1. CuHfTiBi3 (Pmm2, #25), [001]–[100] shear strain: +6.75%: r2SCAN N(E) within ~0.2 eV of E_F 0.602 states/eV per atom